Computed values

| crystal | symmetry | case | functional | remark | result |
|---|---|---|---|---|---|
| ordered Ta0.5Nb0.5N | Cmc21, #36 | Mo_{Ta} center, 1-in-8 replacement | r2SCAN+D3(BJ)+SOC | doubtful: it includes the strain energy of another functional's geometry | substitution energy 1.57 eV |
| Ta3Ge2Si4 | C222 | - | PET-OMat-S (machine-learned potential) | - | volume 15.3 Å³ per atom |
| Li4Cl3Br | R-3m | - | PBE | - | lattice constant a 3.706 Å; lattice constant c 36.26 Å |
| ordered Hf0.5Zr0.5N | Pmmn, #59 | (100)-oriented surface, d_slab = 4.7 Å | PET-OMAD-S (machine-learned potential) | - | surface energy 2.55 J/m² |